Computed values

| crystal | symmetry | case | functional | remark | result |
|---|---|---|---|---|---|
| Sc replacing Al at the 180° (101̄0) DW in wurtzite-phase AlN | - | IDB*-type inversion domain wall (zigzag), defect in the 0 charge state, areal defect density 1/185 Å⁻² | LDA on r2SCAN+rVV10 geometries | not checked against measurements | energy of attraction between the defect and the domain wall (negative if they repel) 0.101 eV; absolute domain-to-domain energy difference of the defect 0.000 eV |
| CH₂N(CH)CH₂ on the (111) surface of platinum | - | - | rev-vdW-DF2 | - | shortest C-Pt distance (adsorbate C, surface Pt) 2.01 angstrom; max. C-H bond length (adsorbate) 1.10 angstrom; max. C-N bond length (adsorbate) 1.47 angstrom |
| RuAl | Pm-3m | free-standing 1.12 nm thick (111) film, 13 atomic layers, both faces Al-terminated, with 6.5 H atoms/nm² adsorbed in an ordered layer on the top face, 300 K, current along [10-1], by projection on atomic spheres | r2SCAN meta-GGA | - | relative contribution of atomic layer 6 from the top (ruthenium) to the ballistic conductance 15.5 %; relative contribution of atomic layer 7 from the top (aluminum) to the ballistic conductance 0.4 %; relative contribution of atomic layer 8 from the top (ruthenium) to the ballistic conductance 15.4 %; relative contribution of atomic layer 9 from the top (aluminum) to the ballistic conductance 0.4 %; relative contribution of atomic layer 10 from the top (ruthenium) to the ballistic conductance 14.8 %; relative contribution of atomic layer 11 from the top (aluminum) to the ballistic conductance 0.5 % |
| elementary step SiF₃N(CH₃)₂* + * → N(CH₃)₂* + SiF₃* on Si-terminated NbSi₂(101̄2) | - | - | optB88-vdW//rev-vdW-DF2 | the same calculation in rev-vdW-DF2 missed its lab check; DFT didn't follow the whole path | reaction barrier measured from the adsorbed reactant 0.61 eV; ETS − E(gas-phase reactant) -0.04 eV |
| Cu_6 on monolayer h-BN | - | unreacted on the surface | RPA@PBEsol//r2SCAN+rVV10 | the flat form isn't level; not checked against measurements; its convergence wasn't tested | energy of the heaped or upright form less the flat-lying form -0.13 eV |
| gaseous OsS | - | name: osmium monosulfide | ωB97X-D3(BJ) | - | Os–S interatomic distance 2.067 angstrom |
| AlMe2Cl adsorbed on bare 4H-SiC(11-20) | - | coverage 0.93 per nm², intact | ωB97M-V//r2SCAN+rVV10 | the same calculation in r2SCAN+rVV10 missed its lab check; counts from the monomer, though the vapour can be largely dimers | E_slab+ads − E_slab − E_ads,free -3.51 eV |
| Ta_5/Si(100)-p(2×2), clean, asymmetric dimers | - | lowest-energy structure found, unreacted with the surface | rev-vdW-DF2 | the same calculation in r2SCAN+rVV10 missed its lab check; may include a change of the surface itself; an atom lies within the surface; a larger cell may hold a lower, longer shape; rests on an intact structure that is metastable against reacting with the surface; a cluster reacted with the surface in this method; the flat form isn't level | energy released per atom when isolated adatoms aggregate into the cluster (positive if exothermic) 0.45 eV; reaction energy for cluster(N) → cluster(N−1) + isolated adatom, all adsorbed 0.07 eV |
| gaseous TiCpMe2⁻ | - | triplet, anion of: (cyclopentadienyl)dimethyltitanium | ωB97X-D3(BJ) | - | zero-point energy 4.075 eV |
| Zn–Re pair (neutral atoms, isolated) | - | lowest-lying state found, unrestricted orbitals | scalar-relativistic r2SCAN | - | Nα − Nβ at R = 0.35 Å 1; Nα − Nβ at R = 0.4 Å 1; Nα − Nβ at R = 0.45 Å 1; Nα − Nβ at R = 0.5 Å 1; Nα − Nβ at R = 0.6 Å 1; Nα − Nβ at R = 0.7 Å 1 |
| an adlayer of (CH3)3CN on Al-terminated Al3Ta(110) | - | 1.4 nm² cell | RPBE//rev-vdW-DF2 | not checked against measurements; the surface itself rearranges; may be far too high, as forms that rebuild the surface were set aside | integral formation energy per adsorbate at 5.0 nm⁻² coverage, vs. CH₄(g), NH₃(g) and H₂(g) 5.51 eV |
| an isolated pair of neutral Al and I atoms | - | lowest electronic state found, relative to the separate atoms | scalar-relativistic PBE0 | not checked against measurements | energy relative to the separated atoms at R = 0.25 Å 7371.9 eV; energy relative to the separated atoms at R = 0.3 Å 4915.8 eV; energy relative to the separated atoms at R = 0.35 Å 3412.6 eV; energy relative to the separated atoms at R = 0.4 Å 2409.3 eV; energy relative to the separated atoms at R = 0.45 Å 1745.0 eV; energy relative to the separated atoms at R = 0.5 Å 1298.3 eV |